DFT results

According to r²SCAN, Pd4Pt4Bi (space group I4/mmm) has a nearest neighbours (Pt–Pt) of 2.76 Å, a nearest neighbours (Pd–Pd) of 2.78 Å and a nearest neighbours (Pd–Bi) of 2.85 Å.
According to r²SCAN, KCrHfS4 (space group P2/m) has a nearest neighbours (Cr–S) of 2.45 Å, a nearest neighbours (Hf–S) of 2.53 Å and a nearest neighbours (K–S) of 3.17 Å.
According to r2SCAN+rVV10, CeGdH₂Cl₄ (space group P6̄m2) has a largest spin moment within a sphere of 6.86 μB.
At the r²SCAN level, Y₂Pd₃GaAl₄ (space group P4̄m2) (remark: metallic, and in good metals electrons carry most of the heat) shows a bulk over shear modulus of 4.17, a longitudinal sound speed of 4.87 km/s, a transverse sound speed of 2.08 km/s, a mean sound speed of 2.35 km/s, a Debye temperature of 264 K and a minimum lattice thermal conductivity of 0.72 W/(m K).